Simulation summary

Within r2SCAN, BaPt2Sb2 (P4/nmm, No. 129) is found to have a volume of 24.3 Å³/atom.

CaN8 (I4/mmm, No. 139) was studied in r2SCAN, where its volume equals 19.1 Å³/atom.

TiNb2 (P-3m1) was studied in r2SCAN, where its volume equals 17.7 Å³/atom.

Within HSE06, RbBaInAs2 (Cmc21, No. 36) is found to have a volume of 34.9 Å³/atom.